Crystal & Symmetry & Theory & Result \\
\hline
tetragonal CaHfP & P4/nmm & r2SCAN & 300 K lattice-scattering resistivity in the basal plane 13.96 μΩ·cm; phonon-limited electrical resistivity ρ$_{c}$ at 300 K 149.3 μΩ·cm; total EPC strength λ 0.185; mean free path l$_{e}$ of conduction electrons at 300 K 16.89 nm \\
rhombohedral ordered CdS$_{0.6}$Se$_{0.4}$ & R$\bar{3}$m & WC & volume per atom 20.6 Å³/atom \\
orthorhombic ordered Ga$_{0.75}$Al$_{0.25}$As & Amm2 & HSE06 & Γ-point frequency of the computational cell's topmost phonon branch 369.5 cm-1 \\
orthorhombic HfSi$_{2}$GeO$_{8}$ & Cmm2 & PBEsol & speed of sound (shear waves, polycrystal) 4.790 km s⁻¹; Θ$_{D}$ (elastic) 752.0 K \\